Simulation summary

crystal & space group & method & result \\
\hline
orthorhombic Ba$_2$ZnBi$_2$ (010)/cubic In$_2$O$_3$ (100) & - & r2SCAN+rVV10 & work of separation W$_{sep}$ 1.30 J m⁻² \\
MoMg$_3$O$_6$ & R3 & r2SCAN meta-GGA & electron effective mass including polaronic renormalisation 9.2 m₀ \\